First-principles data

Ru(0001) with subsurface interstitial F (F coverage of 1.7 atoms/nm², most favorable site 2.15 to 4.3 Å beneath the surface) was studied in rev-vdW-DF2, where its largest atomic displacement in the host lattice equals 0.61 Å and its lattice distortion energy of the host equals 3.18 eV.

Within rev-vdW-DF2, the O in-diffusion saddle point for the mixed Al–Co termination of CoAl(110) (O at 1.5 at./nm², between its strongest binding sites 0 to 2.15 Å and 2.15 to 4.3 Å under the surface) is found to have a largest atomic displacement in the host lattice of 0.41 Å and a lattice distortion energy of the host of 1.35 eV.

Within rev-vdW-DF2, H/NiSi(111) (Ni–Si-terminated surface) (axes b < a < c, 1.3 H atoms/nm², most stable site) is found to have a largest atomic displacement in the host lattice of 0.08 Å and a lattice distortion energy of the host of 0.06 eV.

subsurface interstitial O under the Ir(111) surface (the most weakly bound atom of an adsorbed layer of 5.2 O atoms/nm² (3 per cell), with the others left on the surface, most stable site 2.15 to 4.3 Å deep) was studied in rev-vdW-DF2, where its largest O-induced displacement of a host atom (all O atoms in the cell combined) equals 0.50 Å and its E_strain of the host lattice (whole cell, due to all O atoms) equals 2.43 eV.

interstitial nitrogen just below the silicon-terminated (112) surface of tetragonal WSi2 (1.2 N/nm², most stable site at depth ≤ 2.15 Å) was studied in rev-vdW-DF2, where its largest atomic displacement in the host lattice equals 1.14 Å and its lattice distortion energy of the host equals 1.78 eV.

Within rev-vdW-DF2, interstitial oxygen just below the aluminum-terminated (110) surface of Al3Ti (1.4 O/nm², most stable site at depth ≤ 2.15 Å) is found to have a largest atomic displacement in the host lattice of 0.52 Å and a lattice distortion energy of the host of 0.62 eV.

Mo(110) with subsurface interstitial B (1.8 B/nm², most stable site at depth ≤ 2.15 Å) was studied in rev-vdW-DF2, where its largest atomic displacement in the host lattice equals 0.86 Å and its lattice distortion energy of the host equals 1.74 eV.

O at a subsurface interstitial site of the Al/Rh-terminated RhAl(110) surface (oxygen overlayer of 10.6 atoms/nm² (8 per cell), most loosely bound atom at its most stable interstitial site 2.15–4.3 Å deep, others left adsorbed) was studied in rev-vdW-DF2 (remark: the layer reconstructs the surface, and other reconstructions may be lower; a whole plane shifted sideways, so it may depend on the slab's size), where its largest O-induced displacement of a host atom (all O atoms in the cell combined) equals 1.57 Å and its E_strain of the host lattice (whole cell, due to all O atoms) equals 8.02 eV.

subsurface interstitial N under the Rh(111) surface (the most weakly bound atom of an adsorbed layer of 10.6 N atoms/nm² (6 per cell), with the others left on the surface, most stable site 2.15 to 4.3 Å deep) was studied in rev-vdW-DF2, where its largest N-induced displacement of a host atom (all N atoms in the cell combined) equals 0.46 Å and its E_strain of the host lattice (whole cell, due to all N atoms) equals 1.88 eV.

Within rev-vdW-DF2, the C in-diffusion saddle point for the mixed Al–Ni termination of NiAl(110) (C coverage 1.4 atoms/nm², between the most stable surface site and the most stable subsurface site up to 2.15 Å deep) is found to have a largest atomic displacement in the host lattice of 0.66 Å and a lattice distortion energy of the host of 1.17 eV.

Within rev-vdW-DF2, subsurface interstitial P under the Si-terminated tetragonal MoSi2(112) surface (1.2 P atoms/nm², most stable site 2.15 to 4.3 Å deep) (remark: metastable, as a structure with a displaced host atom lies over 1 eV lower) is found to have a largest atomic displacement in the host lattice of 1.18 Å and a lattice distortion energy of the host of 4.93 eV.

atomic H on the Al-terminated θ-CuAl2(001) surface (least strongly bound atom of the H adlayer (9.6 nm⁻², 7 per cell), lowest-energy site, other adatoms remaining on the surface) was studied in rev-vdW-DF2, where its largest H-induced displacement of a host atom (all H atoms in the cell combined) equals 0.57 Å and its E_strain of the host lattice (whole cell, due to all H atoms) equals 1.17 eV.